Relaxed structures from a DFT study of Si on Al's site at the Al core of the 90° Shockley partial in AlAs (F-43m)

They can include metastable forms and reference structures, such as a clean host or a free molecule. Learned potentials proposed many of the starting structures, and made any amorphous part.

The defect in the dipole's cell (Al287As288Si, charge +2, net moment 1 μB), relaxed in r2SCAN:
576
Lattice="19.6482 -19.728 0.0167 22.0094 19.728 -0.0284 0 0 16.0645" pbc="T T T"
As 15.681 -13.556 0.01
Al 18.006 -12.733 0.01
As 10.992 -10.27 0.023
As 17.979 -10.269 0.009
Al 20.301 -9.449 0.007
As 20.342 -6.987 0.009
As 27.23 -6.999 0.004
Al 15.72 -6.152 0.004
Al 22.661 -6.16 0.005
Al 29.54 -6.214 0.024
Al 8.617 -6.136 0.017
As 36.28 -3.799 -0.007
As 8.531 -3.666 0.011
As 15.85 -3.692 0.003
As 22.794 -3.697 0.004
As 29.607 -3.748 0.02
Al 3.81 -2.874 0.005
Al 18.214 -2.872 0.007
Al 25.116 -2.864 -0.005
As 3.453 -0.421 0.049
As 18.56 -0.426 0.014
Al 1.105 0.419 0.003
Al 7.908 0.434 -0.004
Al 20.889 0.424 -0.007
As 35.477 2.831 0.009
As 21.193 2.874 0
Al 23.526 3.714 -0.003
Al 37.801 3.71 -0.015
Al 16.699 3.76 0
As 30.653 6.115 0.039
As 16.753 6.197 0.008
As 23.636 6.172 0.001
Al 19.053 7.002 0.001
Al 25.966 6.986 0.006
Al 32.99 6.967 0.004
As 12.156 9.421 -0.012
As 19.067 9.452 0.007
As 26.002 9.452 0.001
Al 14.46 10.217 0.029
Al 21.369 10.281 -0.003
Al 28.33 10.274 0.012
As 21.324 12.741 -0.008
As 28.305 12.745 -0.006
Al 16.723 13.481 -0.002
Al 23.631 13.562 -0.012
As 23.512 16.024 -0.026
Al 18.886 16.828 -0.023
Al 30.637 3.632 0.1
As 14.432 12.662 0.075
Al 31.924 -3.019 0.232
Al 13.993 0.606 0.248
As 32.481 -0.611 0.746
Al 11.645 0.649 1.291
As 34.783 -0.618 1.75
As 12.246 -3.554 1.857
As 28.85 -0.474 1.944
Al 24.369 0.428 1.938
As 10.979 2.953 1.893
Al 8.717 7.011 1.947
As 16.981 -16.843 2.012
Al 19.292 -16.012 2.015
As 19.175 -13.557 2.015
As 26.07 -13.529 1.994
Al 14.479 -12.761 2.02
Al 21.482 -12.732 2.013
As 14.476 -10.277 2.015
As 21.452 -10.275 2.012
As 28.341 -10.28 1.993
Al 30.656 -9.523 2.009
Al 9.83 -9.411 2.033
Al 16.814 -9.449 2.019
Al 23.757 -9.446 2.012
As 30.645 -7.091 2.016
As 16.857 -6.978 2.024
As 23.79 -6.991 2.011
As 9.844 -6.913 2.021
Al 19.196 -6.162 2.018
Al 26.099 -6.183 2.008
Al 12.188 -6.058 1.954
As 5.029 -3.68 2.021
As 19.331 -3.698 2.024
As 26.197 -3.722 2.003
Al 35.153 -3.05 2.018
Al 21.672 -2.861 2.008
Al 28.504 -2.933 2.018
Al 14.7 -2.827 1.992
As 22.015 -0.411 1.994
Al 4.63 0.428 2.036
Al 39.328 0.433 1.966
As 4.231 2.87 1.997
As 17.76 2.868 2.012
As 24.693 2.877 1.995
Al 34.2 3.585 2.021
Al 20.07 3.705 2.012
Al 27.061 3.68 2.004
Al 6.485 3.758 1.958
Al 13.248 3.818 1.962
As 27.141 6.149 2.01
As 34.151 6.082 2.003
As 13.3 6.243 2.003
As 20.175 6.162 2.011
Al 15.613 6.995 2.016
Al 22.487 6.997 2.009
As 15.616 9.435 2.033
As 29.516 9.445 2.021
As 22.521 9.459 2.008
Al 17.913 10.255 2.016
Al 24.839 10.284 2.007
As 17.871 12.707 2.017
As 24.81 12.75 1.999
Al 20.16 13.547 2.002
Al 27.13 13.579 2.002
As 20.042 16.006 1.987
Al 22.328 16.848 1.982
As 22.005 19.304 1.98
Al 32.936 -6.309 2.125
Al 7.355 -2.835 2.053
As 7.034 -0.373 2.127
As 15.221 -0.424 2.096
Al 17.517 0.412 2.053
Al 29.487 6.957 2.05
As 31.767 2.782 2.155
As 32.893 -3.872 2.268
Al 31.081 0.412 2.479
As 11.639 -0.366 3.644
Al 11.156 -2.781 3.928
As 38.126 -0.423 3.918
Al 27.701 0.416 3.9
Al 35.744 0.418 3.886
Al 9.897 3.815 3.92
As 20.449 -16.852 4.02
Al 22.741 -16.016 4.022
As 15.679 -13.563 4.023
As 22.632 -13.565 4.019
Al 18.005 -12.738 4.022
Al 24.925 -12.736 4.014
As 10.992 -10.277 4.035
As 17.981 -10.276 4.022
As 24.888 -10.289 4.016
Al 20.302 -9.455 4.021
Al 27.19 -9.493 4.005
Al 13.315 -9.402 4.013
As 27.188 -7.055 4.014
As 20.344 -6.994 4.021
As 13.336 -6.905 3.992
Al 29.503 -6.34 4.024
Al 22.661 -6.163 4.018
Al 15.699 -6.127 4.03
Al 8.678 -6.045 4.033
As 29.493 -3.921 4.009
As 36.288 -3.772 4.049
As 15.799 -3.658 4.041
As 22.787 -3.704 4.014
As 8.7 -3.526 4.032
Al 3.798 -2.883 4.022
Al 18.186 -2.856 4.028
Al 25.106 -2.879 4.008
As 3.467 -0.426 4.01
As 25.398 -0.423 3.98
Al 1.135 0.424 3.995
Al 14.012 0.416 4.047
Al 20.909 0.422 4.032
As 28.213 2.839 4.034
As 14.308 2.873 3.963
As 21.205 2.873 4.015
As 35.457 2.86 4.008
As 7.604 3.021 3.996
Al 16.622 3.691 4.01
Al 23.537 3.709 4.006
Al 37.798 3.703 3.986
As 16.72 6.147 4.022
As 9.865 6.244 3.955
As 23.647 6.173 4.012
Al 12.166 7.027 4.008
Al 19.027 6.973 4.017
Al 25.977 6.996 4.015
Al 32.991 6.957 4.018
As 19.055 9.429 4.02
As 12.154 9.458 4.018
As 26.021 9.469 4.012
Al 14.47 10.212 4.049
Al 21.358 10.267 4.016
Al 28.351 10.307 4.021
As 21.319 12.728 4.01
As 28.355 12.796 4.007
Al 16.726 13.499 4.033
Al 23.624 13.554 4.005
As 23.504 16.015 3.991
Al 18.885 16.851 3.985
As 18.559 -0.412 4.089
As 30.648 6.108 4.082
As 14.451 12.645 4.092
Al 7.948 0.628 4.186
Al 30.623 3.626 4.151
Al 31.704 -3.045 4.271
As 31.188 -0.626 4.805
Al 10.5 0.645 5.539
As 28.876 -0.621 5.78
As 34.81 -0.481 5.925
Al 39.311 0.423 5.935
As 10.975 2.99 5.94
As 16.964 -16.851 6.023
Al 19.283 -16.023 6.028
As 19.168 -13.565 6.031
As 26.071 -13.523 6.032
Al 14.512 -12.718 6.031
Al 21.479 -12.742 6.03
As 21.446 -10.285 6.03
As 28.342 -10.269 6.016
As 14.489 -10.244 6.021
Al 23.752 -9.459 6.023
Al 30.652 -9.496 6.044
Al 9.829 -9.415 6.043
Al 16.826 -9.44 6.028
As 16.868 -6.977 6.024
As 23.777 -7.006 6.027
As 9.841 -6.919 6.04
Al 19.204 -6.161 6.027
Al 26.086 -6.215 6.025
Al 12.185 -6.069 6.02
As 26.159 -3.764 6.024
As 5.016 -3.702 6.024
As 19.338 -3.703 6.025
As 12.24 -3.571 6.012
Al 28.468 -3.041 6.006
Al 7.336 -2.852 6.026
Al 21.678 -2.866 6.024
Al 35.129 -2.945 6.038
As 22.025 -0.418 6.032
Al 4.521 0.429 6.033
Al 24.348 0.439 6.007
As 4.231 2.88 6.014
As 17.736 2.864 6.022
As 24.677 2.886 6.021
Al 13.292 3.746 5.989
Al 20.059 3.695 6.018
Al 27.031 3.703 6.02
Al 6.493 3.764 6.036
As 13.292 6.189 6.006
As 20.171 6.156 6.024
As 27.131 6.166 6.029
As 34.198 6.162 6.025
Al 8.717 7.021 5.977
Al 15.601 6.978 6.033
Al 22.486 6.988 6.02
As 22.52 9.451 6.022
As 29.51 9.459 6.036
Al 17.913 10.24 6.029
Al 24.838 10.274 6.02
As 17.881 12.689 6.029
As 24.805 12.739 6.012
Al 20.163 13.553 6.015
Al 27.124 13.562 6.011
As 20.045 16.017 5.996
Al 22.333 16.856 5.998
As 22.023 19.316 5.971
As 30.644 -7.061 6.054
Al 32.946 -6.298 6.112
Al 14.657 -2.797 6.063
As 6.836 -0.418 6.09
Al 17.349 0.422 6.072
Al 34.278 3.697 6.051
Al 29.474 6.979 6.066
As 15.612 9.422 6.054
As 32.911 -3.858 6.198
As 14.935 -0.343 6.185
As 31.946 2.834 6.174
Al 32.597 0.455 6.489
As 10.215 -0.418 7.744
Al 10.849 -2.816 7.94
Al 27.941 0.42 7.916
Al 35.966 0.398 7.884
As 20.445 -16.854 8.036
Al 22.738 -16.02 8.04
As 15.681 -13.555 8.041
As 22.638 -13.562 8.037
Al 18.007 -12.732 8.041
Al 24.924 -12.702 8.031
As 17.979 -10.269 8.039
As 24.902 -10.255 8.032
Al 27.209 -9.451 8.025
Al 13.322 -9.421 8.035
Al 20.302 -9.449 8.037
As 20.342 -6.987 8.039
As 27.231 -7 8.035
As 13.36 -6.939 8.015
Al 22.662 -6.16 8.036
Al 15.717 -6.148 8.034
As 36.282 -3.796 8.025
As 15.845 -3.688 8.027
As 22.794 -3.697 8.034
Al 3.823 -2.869 8.042
Al 18.21 -2.869 8.035
Al 25.117 -2.865 8.025
As 18.549 -0.423 8.031
As 25.556 -0.418 7.954
As 38.272 -0.434 7.97
Al 1.133 0.421 8.033
Al 20.882 0.424 8.017
As 35.478 2.832 8.041
As 7.631 2.89 8.016
As 21.191 2.874 8.029
As 28.244 2.86 8.005
As 14.403 3.01 8.024
Al 23.524 3.713 8.027
Al 37.802 3.711 8.015
Al 9.871 3.807 7.964
Al 16.694 3.76 8.036
As 9.856 6.235 7.983
As 16.755 6.199 8.041
As 23.634 6.172 8.033
Al 12.167 6.999 8.015
Al 19.055 7.004 8.035
Al 25.965 6.986 8.038
Al 32.99 6.969 8.037
As 12.159 9.432 8.023
As 19.07 9.455 8.04
As 26.001 9.451 8.034
Al 21.371 10.284 8.03
Al 28.328 10.272 8.045
As 21.329 12.745 8.025
As 28.302 12.742 8.028
Al 16.725 13.484 8.031
Al 23.636 13.567 8.021
As 23.522 16.03 8.007
Al 18.888 16.829 8.008
As 10.991 -10.267 8.056
Al 29.541 -6.215 8.056
Al 8.613 -6.141 8.051
As 8.527 -3.677 8.054
As 29.607 -3.748 8.052
As 3.498 -0.412 8.084
Al 7.94 0.433 8.096
Al 30.637 3.633 8.132
As 30.653 6.115 8.071
Al 14.463 10.223 8.062
As 14.434 12.667 8.108
Al 31.924 -3.019 8.265
Al 13.974 0.616 8.312
As 32.481 -0.611 8.778
Al 11.645 0.651 9.428
As 34.783 -0.618 9.781
As 12.256 -3.546 9.914
As 10.973 2.968 9.948
As 16.983 -16.842 10.041
Al 19.294 -16.012 10.044
As 19.176 -13.556 10.045
As 26.069 -13.526 10.028
Al 21.484 -12.732 10.042
As 14.476 -10.276 10.045
As 21.453 -10.275 10.042
As 28.338 -10.268 10.031
Al 30.656 -9.519 10.044
Al 16.814 -9.449 10.049
Al 23.758 -9.446 10.041
As 23.79 -6.991 10.042
Al 19.197 -6.161 10.048
Al 26.099 -6.183 10.039
Al 12.19 -6.053 9.999
As 26.197 -3.721 10.035
Al 21.673 -2.861 10.038
Al 14.713 -2.828 10.026
As 28.85 -0.474 9.976
As 22.014 -0.41 10.018
Al 24.369 0.428 9.967
Al 39.331 0.434 9.992
As 4.229 2.869 10.032
As 17.767 2.868 10.043
As 24.694 2.877 10.025
Al 20.074 3.706 10.043
Al 27.061 3.68 10.035
Al 6.481 3.76 9.996
Al 13.246 3.821 10.001
As 27.142 6.15 10.042
As 34.151 6.082 10.035
As 13.302 6.246 10.039
As 20.178 6.164 10.044
Al 8.71 7.027 9.989
Al 15.615 6.997 10.049
Al 22.489 7 10.042
As 22.523 9.462 10.041
Al 17.914 10.256 10.048
Al 24.841 10.287 10.04
As 17.872 12.709 10.049
As 24.814 12.754 10.033
Al 20.162 13.548 10.034
Al 27.134 13.587 10.037
As 20.044 16.008 10.018
Al 22.33 16.849 10.013
As 22.009 19.306 9.999
Al 14.479 -12.76 10.051
Al 9.831 -9.408 10.068
As 30.646 -7.088 10.05
As 16.857 -6.978 10.052
As 9.846 -6.909 10.057
As 5.038 -3.671 10.059
As 19.331 -3.697 10.051
Al 35.153 -3.049 10.05
Al 28.504 -2.933 10.05
Al 7.362 -2.806 10.094
As 15.244 -0.428 10.126
Al 4.662 0.431 10.095
Al 17.533 0.41 10.081
Al 34.2 3.585 10.052
Al 29.487 6.959 10.083
As 15.617 9.437 10.066
As 29.517 9.447 10.054
Al 32.937 -6.307 10.158
As 7.068 -0.343 10.236
As 31.767 2.782 10.187
As 32.893 -3.871 10.301
Al 31.081 0.412 10.511
As 11.734 -0.347 11.791
As 38.127 -0.423 11.944
Al 27.7 0.416 11.931
Al 35.744 0.418 11.916
Al 9.86 3.829 11.949
Al 24.92 -12.731 12.044
As 24.885 -10.285 12.048
Al 27.186 -9.486 12.041
Al 13.317 -9.407 12.046
As 27.186 -7.05 12.049
As 13.342 -6.911 12.027
Al 22.661 -6.163 12.049
As 29.493 -3.919 12.042
As 22.787 -3.703 12.045
Al 25.105 -2.878 12.039
Al 11.162 -2.771 11.982
As 3.445 -0.426 12.035
As 25.396 -0.422 12.011
Al 1.122 0.425 12.022
As 14.33 2.871 11.989
As 21.21 2.874 12.046
As 35.457 2.859 12.04
As 7.579 3.026 12.036
Al 16.638 3.694 12.042
Al 23.541 3.71 12.037
Al 37.799 3.703 12.016
As 23.65 6.174 12.044
As 9.861 6.255 11.996
Al 12.165 7.026 12.042
Al 25.979 6.998 12.047
As 26.023 9.472 12.045
Al 21.358 10.268 12.048
As 21.317 12.728 12.042
As 28.36 12.801 12.04
Al 23.623 13.554 12.037
As 23.5 16.013 12.024
Al 18.884 16.85 12.016
As 20.443 -16.851 12.052
Al 22.735 -16.014 12.054
As 15.679 -13.563 12.053
As 22.627 -13.563 12.051
Al 18.006 -12.738 12.052
As 10.993 -10.278 12.068
As 17.981 -10.276 12.052
Al 20.303 -9.454 12.051
As 20.344 -6.993 12.051
Al 29.502 -6.338 12.057
Al 15.705 -6.131 12.062
Al 8.683 -6.034 12.069
As 36.288 -3.773 12.08
As 15.811 -3.663 12.072
As 8.704 -3.51 12.074
Al 3.792 -2.88 12.054
Al 18.196 -2.857 12.06
As 18.576 -0.414 12.118
Al 14.089 0.416 12.101
Al 20.921 0.422 12.062
As 28.213 2.839 12.066
As 16.723 6.148 12.055
As 30.649 6.108 12.114
Al 19.03 6.974 12.05
Al 32.992 6.957 12.051
As 19.055 9.429 12.052
As 12.154 9.457 12.053
Al 14.47 10.211 12.081
Al 28.354 10.311 12.054
As 14.451 12.644 12.125
Al 16.726 13.498 12.066
Al 30.623 3.626 12.183
Al 31.703 -3.044 12.304
Al 8.031 0.653 12.342
As 31.188 -0.625 12.838
Si 10.324 0.656 13.42
As 28.875 -0.62 13.813
As 10.959 2.91 13.931
As 12.262 -3.582 14.04
Al 28.467 -3.04 14.039
As 34.812 -0.482 13.956
Al 24.35 0.44 14.041
Al 39.303 0.422 13.965
As 4.216 2.882 14.049
Al 13.292 3.702 14.014
As 13.276 6.154 14.035
Al 8.708 7.025 14.011
As 24.802 12.736 14.044
Al 20.159 13.549 14.047
Al 27.12 13.56 14.043
As 20.039 16.013 14.028
Al 22.327 16.853 14.028
As 22.01 19.314 13.999
As 16.961 -16.852 14.056
Al 19.279 -16.022 14.06
As 19.166 -13.564 14.064
As 26.06 -13.512 14.066
Al 14.514 -12.722 14.063
Al 21.476 -12.74 14.062
As 21.444 -10.283 14.062
As 28.339 -10.266 14.051
As 14.492 -10.249 14.053
Al 23.749 -9.457 14.057
Al 30.65 -9.497 14.077
Al 9.83 -9.415 14.075
Al 16.828 -9.442 14.06
As 30.643 -7.061 14.087
As 16.871 -6.979 14.058
As 23.775 -7.004 14.06
As 9.844 -6.918 14.072
Al 32.946 -6.298 14.144
Al 19.207 -6.162 14.06
Al 26.084 -6.212 14.059
Al 12.192 -6.079 14.054
As 26.158 -3.761 14.057
As 5.006 -3.708 14.054
As 19.341 -3.703 14.059
Al 21.68 -2.866 14.057
Al 35.129 -2.946 14.07
Al 7.316 -2.836 14.059
Al 14.68 -2.804 14.096
As 6.753 -0.425 14.113
As 22.028 -0.417 14.068
Al 4.472 0.426 14.069
Al 17.388 0.42 14.111
As 17.748 2.865 14.054
As 24.678 2.887 14.054
Al 20.068 3.696 14.05
Al 27.032 3.703 14.052
Al 34.278 3.696 14.083
Al 6.474 3.778 14.06
As 20.174 6.156 14.056
As 27.132 6.167 14.062
As 34.199 6.16 14.057
Al 15.589 6.961 14.064
Al 22.488 6.989 14.052
Al 29.475 6.98 14.098
As 15.605 9.408 14.086
As 22.52 9.45 14.054
As 29.511 9.46 14.068
Al 17.907 10.232 14.061
Al 24.837 10.272 14.052
As 17.876 12.683 14.061
As 32.911 -3.859 14.231
As 14.995 -0.356 14.225
As 31.946 2.834 14.206
Al 32.598 0.455 14.521
As 10.198 -0.382 15.618
Al 10.853 -2.806 15.931
Al 27.94 0.42 15.949
Al 35.966 0.398 15.918
As 13.366 -6.949 16.046
As 25.556 -0.417 15.989
As 38.271 -0.435 16.005
As 7.615 2.889 16.033
As 28.244 2.86 16.038
Al 9.862 3.771 15.975
As 9.858 6.206 15.998
Al 12.164 6.987 16.042
As 20.438 -16.854 16.07
Al 22.73 -16.017 16.072
As 22.632 -13.559 16.071
Al 24.917 -12.698 16.067
As 24.899 -10.251 16.067
Al 27.208 -9.45 16.059
Al 13.325 -9.429 16.067
As 14.41 3.003 16.053
